DFT results

Fe2W2MoO12 (space group P-1) | r²SCAN+U | E_f(V_O) at the surface 3.68 eV
trirutile Bi2MgO6, element: O, face: (1 0 0) | r2SCAN | E_f(V_O) at the surface -0.68 eV
Ni3Si4O12 (space group P-1), element: O | r²SCAN+U | E_f(V_O) at the surface 1.19 eV
ScWO4 (space group Cmmm) | r²SCAN+U | E_f(V_O) at the surface 4.88 eV